Calculated properties

Within DFT-LDA, SbAlO₃ [P4mm, No. 99] (at 1 GPa) is found to have a mh* (harmonic average over directions) of 0.410 m_e.

When LaFeO3 (Pnma) at ambient pressure is measured, the ordered moment is 4.6 μB (for Fe). rhombohedral LaFeO3 [R-3c] (at 6 GPa) was studied in GGA-PBEsol, where its mh* (harmonic average over directions) equals 0.456 m_e and its largest on-site spin moment equals 3.606 μB.

Within GGA-PBEsol, Sr2ScNbO6 [P4/mmm] (remark: doubtful) is found to have a mh* (harmonic average over directions) of 1.428 m_e.

ZrO₂ [Pca2₁, No. 29] (+2% biaxial strain in the (001) plane) was studied in LAK, where its mh* (harmonic average over directions) equals 2.106 m_e, its energy difference ΔE with respect to the unstrained lattice equals 9.129 meV atom⁻¹ and its mean in-plane stress (negative in compression) equals 6.190 GPa.